## reaction Ru(acac)2(CO)2* → Ru(acac)(CO)2* + acac* on Ru(10-15), acac: acetylacetonate
r²SCAN+rVV10//rev-vdW-DF2 results
remark: the same calculation in rev-vdW-DF2 missed its lab check; the barrier may be far too high, as the path may not begin at the reactant's lowest pose; DFT didn't follow the whole path
activation barrier from the adsorbed reactant: 0.12 eV

## Al(CH3)Cl2* dissociation into AlCl2* and CH3* on Rh(100)
r²SCAN+rVV10//rev-vdW-DF2 results
remark: the same calculation in rev-vdW-DF2 missed its lab check; the saddle is mainly another motion than the bond's breaking
activation barrier from the adsorbed reactant: 0.01 eV
energy of the transition state relative to the gas-phase reactant: -2.73 eV

## acac* → CH3C(O)CHC(CH2)O* + H* on the Ir(100) surface, acac: acetylacetonate
optB88-vdW//rev-vdW-DF2 results
remark: the same calculation in rev-vdW-DF2 missed its lab check
activation barrier from the adsorbed reactant: 0.62 eV